Computed values

Crystal & System & Functional & Remark & Binding energy of the Cu 2p3/2 photoemission line (zero at the Fermi level, calibrated using one measured line) [eV] & EB(Cu 2p3/2) − EB(substrate Cu 2p3/2) [eV] & Initial-state component of the Cu 2p3/2 binding energy shift with respect to the substrate line [eV] & Final-state contribution to the Cu 2p3/2 core-level shift relative to the substrate peak [eV] \\
\hline
bare Cu(111) & surface Cu atom (bonded to 9 Cu, and to O of the adsorbate; 0.1 Å above the adsorbate-free surface's top heavy atom) beside intact adsorbed PO(OMe)3, coverage 1.14 per nm² & r²SCAN ΔSCF on r²SCAN+rVV10 geometries & its lab check passed, but had no case like this & 932.41 & -0.39 & -0.39 & 0.00 \\